bare, unpassivated (001) surface of the C54 polymorph of TiSi2, C atom (bonded to H, 2 C and Hf; one of 2 alike) of intact adsorbed HfCp(NMe2)3, adsorbate coverage of 0.64 per nm² by r2SCAN ΔSCF on r2SCAN+rVV10 geometries (remark: not checked against measurements; the thin slab distorts; the surface is metastable, as it has a lower form; partly dissociated, with a bond stretched by over 18%) -> core-level C 1s binding-energy shift (relative to C bonded to H, 2 C and Hf in gaseous HfCp(NMe2)3, after adding the adsorbate-free surface's work function) -1.79 eV, initial-state part of the C 1s shift (relative to C bonded to H, 2 C and Hf in gaseous HfCp(NMe2)3, after adding the adsorbate-free surface's work function) 0.13 eV, final-state (screening) part of the C 1s shift (relative to C bonded to H, 2 C and Hf in gaseous HfCp(NMe2)3, after adding the adsorbate-free surface's work function) -1.92 eV
InGaZnO4 in P2/m, selenium at the oxygen position (Se_O), cations ordered, O site, first shell of 2 Ga + 2 Zn with mean distance 2.03 Å, m_tot = 1 μB at q = +3 and 0 μB at q = +2, metastable (not lowest-energy) state at q = +3 by HISS (remark: one charge is never the lowest (negative U); such values missed their lab check) -> photon energy of vertical emission on electron capture at charge +3, if radiative 2.27 eV, vertical photoionization energy for hole emission from charge state +3 1.78 eV
H interstitial at the Σ3 (112)[1-10] symmetric tilt grain boundary in CsCl-type RuAl, Γ = 1/0.87 atoms/nm² by GGA-PBEsol (remark: not checked against measurements) -> Rice-Wang embrittlement energy per solute atom, signed negative for embrittlers and positive for cohesion enhancers, solute at its lowest-energy site on either fracture surface -0.60 eV
rearranged form of fluorinated β-Ga2O3(010), with terminal F and bridging F, after adsorbing 5.8 HF per nm², reaction HF(g) → HF(surface, split or whole), 1.37 nm² cell by RPBE//r2SCAN+rVV10 (remark: not checked against measurements; a rebuilt layer, which a real surface needn't reach) -> avg. reaction energy, zero to current coverage -0.65 eV, ΔEr averaged over the coverage interval starting at 4.4 nm⁻² and ending at this coverage -0.98 eV
bare (100) face of TiN, reaction MoCl5 → MoCl4* + Cl* at a full inhibitor layer of pivalic acid (bound by tBuCOOH → C5H9O2* + ½ H2; 3.9 per nm²), A = 1.78 nm², P = 10 Pa by transition-state theory on rev-vdW-DF2//r2SCAN+rVV10 (remark: not checked against measurements; a product has no bond to the surface, and might desorb; an unconfirmed saddle; each molecule is taken to wait as the bound ion; the adsorbed precursor is ionized, so this holds only at about one per cell; the product can fall back, so it assumes a further step that takes 1 s; the reference layer relaxed to a lower form; with estimated vibrations) -> common logarithm of the net per-site reaction rate in s⁻¹ at 250 °C, competition from other reactions ignored -8.8, common logarithm of the net per-site reaction rate in s⁻¹ at 400 °C, competition from other reactions ignored -7.4, common logarithm of the net per-site reaction rate in s⁻¹ at 550 °C, competition from other reactions ignored -7.6
the gas-phase dissociative ionization e⁻ + SiMe2I2 → SiMe2I⁺ + I + 2 e⁻ by CCSD(T)//ωB97X-D3(BJ) (remark: not checked against measurements) -> thermodynamic energy threshold E_thr at 0 K 9.88 eV
zincite (ZnO), hydrogen–vacancy complex (H_i–V_O), total spin moment of 0 μB in the +3 charge state and 1 μB in the +2 charge state, with a metastable structure in the +2 charge state by DD-r2SCAN (remark: one charge is never the lowest (negative U); the pair isn't bound at some charges; such values missed their lab check) -> lattice relaxation energy in charge state +3, starting from the relaxed structure of charge state +2 1.23 eV, Huang–Rhys factor on the q = +3 potential energy surface, starting from the q = +2 structure 70, effective phonon energy at charge +3, +3/+2 configuration coordinate 15 meV, effective phonon energy at charge +2, +3/+2 configuration coordinate 15 meV, luminescence band width at 0 K for capture of a hole by the defect with charge +2 0.42 eV
dissociative attachment process e + SF2Br → Br⁻ + SF2 in the gas phase by B2GP-PLYP-D3(BJ)//ωB97X-D3(BJ) (remark: not checked against measurements) -> thermodynamic energy threshold E_thr at 0 K -2.70 eV
amorphous InGaZnO_x (In/Ga/Zn molar ratio 3/1/1), O atom (bonded to 4 In; 3.41 Å from the defect) at an O vacancy (charge +2; the missing O was bonded to 2 In, 1 Ga and 1 Zn; nearest metals Zn at 2.1 Å, In at 2.5 Å, In at 2.5 Å, Ga at 2.7 Å and In at 3.5 Å) by HSE06 on r2SCAN geometries (remark: such values missed their lab check; a learned potential made the glass; includes a lasting rearrangement of the glass; the sign means little, as η is near 1) -> electric quadrupole coupling constant C_Q of the O-17 nucleus 1.79 MHz
Si on C's site near the interface of SiO2 on the polar faces of 4H-SiC, 0.4 Å into the 4H-SiC from interface 2, the C face, (000-1), of 4H-SiC against SiO2, at a site bonded to 4 Si by HSE (remark: one site in one model; one charge is only metastable; this method missed its lab check) -> trap energy ET − EV for the 0/-1 transition, with EV of 4H-SiC 4.70 eV, energy of the 4H-SiC CBM above the 0/-1 transition level -1.56 eV, (0/-1) charge transition level above the a-SiO2 VBM 7.05 eV, E_CBM(a-SiO2) − ε(0/-1) 0.42 eV
the aqueous oxidation of the Si-Ge bond of Si(GeH3)2(OH)-GeH3 (a cluster model of SiGe) by H2O2, 3 further explicit waters, etchant at 1 mol/L, multistep oxidation by ωB97M-V/SMD//B3LYP-D4 (remark: this method missed its lab check; in ωB97M-V/SMD it lies below a neighboring minimum, so is no barrier from that side) -> G(TS1) − G(separated reactants) for Si–O bond formation with H transfer at 25 °C 75.4 kJ/mol
In + Ta system (two neutral atoms in free space), energetically most favorable electronic state identified by scalar-relativistic r2SCAN -> relative energy E_rel of the second-lowest vs. the lowest electronic configuration found at 1.5 Å 0.37 eV, relative energy E_rel of the second-lowest vs. the lowest electronic configuration found at 1.6 Å 0.02 eV, relative energy E_rel of the second-lowest vs. the lowest electronic configuration found at 1.8 Å 0.31 eV, relative energy E_rel of the second-lowest vs. the lowest electronic configuration found at 2 Å 0.10 eV, relative energy E_rel of the second-lowest vs. the lowest electronic configuration found at 2.2 Å 0.25 eV, relative energy E_rel of the second-lowest vs. the lowest electronic configuration found at 2.4 Å 0.06 eV
HfSiO4 in I4_1/amd, fluorine at the oxygen position (F_O), lowest-energy configuration for each charge state by r²SCAN (remark: a doubtful state; not checked against measurements) -> lowest principal value of the force dipole tensor at defect charge q = -1, Fermi level at the top of the valence band (positive when it dilates the crystal) 3.2 eV, middle eigenvalue of the elastic dipole tensor, charge state -1, EF at the valence band maximum (positive for lattice expansion) 4.7 eV, largest elastic dipole eigenvalue at charge -1, Fermi energy at the valence-band maximum (positive if the lattice expands) 17.0 eV
bare Cu(111), reaction HfCp(NMe2)3 → C11H22HfN3* + H* (by C-H scission; HfCp(NMe2)3 = (cyclopentadienyl)tris(dimethylamido)hafnium) at a full inhibitor layer of butyl(dimethylamino)dimethylsilane (bound by SiMe2(nBu)(NMe2) → SiC8H20N* + ½ H2; 1.3 per nm²), 1.48 nm² cell, gas at 10 Pa by transition-state theory on rev-vdW-DF2//r2SCAN+rVV10 (remark: not checked against measurements; with estimated vibrations) -> activation energy for reaction out of the adsorbed state from the Arrhenius equation at 250 °C 1.14 eV, log10 of the surface reaction rate constant relative to the adsorbed state, k in s⁻¹, T = 250 °C 1.8, log10 γ (γ = reaction probability per collision) at 250 °C -10.9
gaseous GeHEt, name: ethylhydridogermanium by binary-encounter-Bethe (BEB) theory on Hartree-Fock orbitals with an ωB97M-V threshold (remark: not checked against measurements) -> electron-impact ionisation rate coefficient for Maxwellian electrons at kT = 2 eV 5.4e-16 m³/s, electron-impact ionisation rate coefficient for Maxwellian electrons at kT = 3 eV 3.4e-15 m³/s, electron-impact ionisation rate coefficient for Maxwellian electrons at kT = 5 eV 1.8e-14 m³/s, electron-impact ionisation rate coefficient for Maxwellian electrons at kT = 10 eV 8.1e-14 m³/s
an isolated pair of neutral Al and As atoms, lowest electronic state found, the interaction energy over the bare nuclei's repulsion by scalar-relativistic r2SCAN (remark: not checked against measurements) -> interatomic screening function at 0.2 Å separation 0.265, interatomic screening function at 0.25 Å separation 0.208, interatomic screening function at 0.3 Å separation 0.163, interatomic screening function at 0.35 Å separation 0.129, interatomic screening function at 0.4 Å separation 0.103, interatomic screening function at 0.45 Å separation 0.0840